| Compound | Functional | Remark | Relative energy of substitutional Li, referenced to the most stable Li state there [eV] | Relative energy of the substitutional Li–vacancy pair on Rh sites, referenced to the most stable Li state there [eV] | Energy penalty for Li as an interstitial or interstitialcy relative to its most stable state there [eV] |
|---|---|---|---|---|---|
| diffusion of lithium in bulk rhodium | RPBE | the same calculation in r2SCAN missed its lab check | 0.00 | 1.68 | 3.03 |